compound  space group  theory  result
rhombohedral CrTa$_4$  No. 166  r2SCAN+rVV10  cell volume per atom 16.6 A^3/atom
tetragonal Rh$_4$TiZrHf$_6$  No. 107  PBEsol  longitudinal wave velocity of the polycrystalline aggregate 4.424 km s⁻¹; isotropic aggregate V$_S$ 2.276 km s⁻¹; θ$_D$ from the mean sound velocity 290.4 K
orthorhombic AuSbS$_3$  No. 36  r2SCAN+D3(BJ)  orientationally averaged effective hole mass (harmonic average) 1.522 m_e
MgLu2SiO6  I4/m  PBEsol  orientationally averaged effective hole mass (harmonic average) 2.085 m_e